Simulation summary

formula & symmetry & functional & result \\
\hline
SnMoSe$_4$ & Imma, orthorhombic & MACE-MPA-0 (machine-learned potential) & Voigt–Reuss–Hill shear modulus 12.82 GPa; Young's modulus (Voigt–Reuss–Hill average) 33.01 GPa; Poisson's ratio (Voigt–Reuss–Hill average) 0.288; polycrystalline longitudinal sound velocity 2.759 km s⁻¹; transverse sound velocity v$_t$ of the polycrystalline aggregate 1.506 km s⁻¹; θ$_D$ from the mean sound velocity 168.8 K \\
AlLa$_6$Mg & P4/mmm, tetragonal & PET-OMAD-S (machine-learned potential) & Voigt–Reuss–Hill shear modulus 13.10 GPa; Young's modulus (Voigt–Reuss–Hill average) 34.91 GPa; stiffness matrix element C11 50.79 GPa; stiffness matrix element C12 29.21 GPa; stiffness matrix element C13 25.63 GPa; stiffness matrix element C33 49.97 GPa \\